BiAl3Te3 (space group R-3m, #166) | HSE06 | calculated band gap: 1.48 eV
CuFeSc$_2$O$_5$ (space group P$\bar{6}$m2, hexagonal) | r²SCAN | calculated band gap: 0.71 eV
Pt$_3$P$_7$ (space group P2$_1$/c, monoclinic) | r2SCAN+rVV10 | calculated band gap: 0.00 eV
CuSnO3 (space group Ibca) | r2SCANh | calculated band gap: 2.54 eV